DFT results

Within HSE06 on r2SCAN geometries, interstitial H (charge 0; as H on metal; nearest metals Zn at 1.8 Å, Ga at 3.1 Å, Zn at 3.2 Å, In at 3.2 Å and In at 3.3 Å) in low-density amorphous InGaZnO4 (5.24 g/cm³) (remark: not checked against measurements; a learned potential made the glass; this form is never the stable one in HSE06) is found to have a root-mean-square width of the entire electron spin resonance spectrum arising from indium, gallium and hydrogen hyperfine interactions of 20.2 mT, a standard deviation of the complete electron paramagnetic resonance line shape from hyperfine coupling to all indium, gallium and hydrogen nuclei but the single largest contributor of 3.8 mT and a spin-density participation ratio normalised to a cell of about 170 atoms of 0.022.